compound; space group; case; functional; remark; result
CoSc4; I4/m; (100) biaxial strain, ε = +1%; MACE-MPA-0 (machine-learned potential); -; "E_strained − E_unstrained 0.846 meV/atom; average in-plane stress (σxx + σyy)/2 (tensile > 0) 0.656 GPa"
KTaO3 (potassium tantalate); Pm-3m; uniaxial strain ε = +1% along [110]; r2SCAN; -; "E_strained − E_unstrained 1.099 meV/atom; uniaxial stress (+ tensile, − compressive) 3.006 GPa"
Al5As3InP3; P3m1; -3% biaxial strain in (0001), no Poisson relaxation; PET-OMAD-S (machine-learned potential); -; "E_strained − E_unstrained 23.45 meV/atom; average in-plane stress (σxx + σyy)/2 (tensile > 0) -5.954 GPa"
LaMnO6Sb; P312; -3% biaxial strain in (10-10), no Poisson relaxation; MACE-MPA-0 (machine-learned potential); -; "E_strained − E_unstrained 23.96 meV/atom; average in-plane stress (σxx + σyy)/2 (tensile > 0) -10.07 GPa"
Mg2Cd4TeSSe4; C2/m; -2.25% biaxial strain in the (001) plane, other dimensions held; N12; -; "E_strained − E_unstrained 11.64 meV/atom; average in-plane stress (σxx + σyy)/2 (tensile > 0) -3.583 GPa"
AlFe2Zr2; Immm; ε = +3% along [100], all other strain components zero; SevenNet-l3i5 (machine-learned potential); -; "E_strained − E_unstrained 7.388 meV/atom; uniaxial stress (+ tensile, − compressive) 4.843 GPa"
Au2HgS3SiTe; Cm; (001) biaxial strain, ε = +2.25%; B3PW91; -; "E_strained − E_unstrained 2.630 meV/atom; average in-plane stress (σxx + σyy)/2 (tensile > 0) 0.738 GPa"
GeSi6Sn3; R3m; strained +3.38% in shear between [0001] and [11-20]; r2SCAN; -; "E_strained − E_unstrained 3.799 meV/atom; shear stress τ 1.468 GPa"
CdS2Sn; C2/m; (001) biaxial strain, ε = -2.4%; r2SCAN; -; "E_strained − E_unstrained 9.835 meV/atom; average in-plane stress (σxx + σyy)/2 (tensile > 0) -2.991 GPa"
BrCl3Li4; Pm-3m; (001) biaxial strain, ε = +2.4%; PBEsol; -; "E_strained − E_unstrained 3.688 meV/atom; average in-plane stress (σxx + σyy)/2 (tensile > 0) 1.349 GPa"
Pb7Sn3; C2/m; +2% biaxial strain in (001), no Poisson relaxation; PBEsol; doubtful; E_strained − E_unstrained 8.210 meV/atom
zinc-blende aluminum nitride; -; uniaxial strain ε = -3% along [110]; r2SCAN+rVV10; -; "E_strained − E_unstrained 10.64 meV/atom; uniaxial stress (+ tensile, − compressive) -11.17 GPa"